1. MgMnAu2 [Fm-3m], (110) surface, 6.8 Å film: r2SCAN+rVV10 density of states within about 0.2 eV of the Fermi level 0.419 states/eV per atom, largest spin moment on one atom 4.469 μB